Simulation summary

## MgO (Fm-3m), Na on Mg's site next to Ti on Mg's site, charge 0, spin 1/2, about Cs symmetry, nucleus: Ti with 6 O at 1.98 to 2.12 Å, part of the defect and with the most spin
PBEsol on HSE06 geometries results
remark: transition-metal guests' couplings missed their lab check; the orbital term is left out, and may be large
axial ⁴⁷Ti hyperfine coupling b (A∥ = a + 2b): 16.1 MHz

## HfZrO4 (Pc), F_O-Ti_Hf complex, polar orthorhombic phase, Hf and Zr in alternate (001) planes, charge -1, spin 1, on the O site with 2 Hf and 1 Zr at a mean 2.11 Å, about C1 symmetry, nucleus: Ti with 6 O at 2.16 to 2.40 Å and 1 F at 2.19 Å, part of the defect and with the most spin
HSE06 results
remark: transition-metal guests' couplings missed their lab check; the orbital term is left out, and may be large
axial ⁴⁷Ti hyperfine coupling b (A∥ = a + 2b): -2.40 MHz